{"formula": "Ag2AuInBr6", "sg": "R3", "xc": "r2SCAN+rVV10", "basal-plane hole effective mass [m_0]": 0.85, "hole effective mass along the c axis [m_0]": 9.1}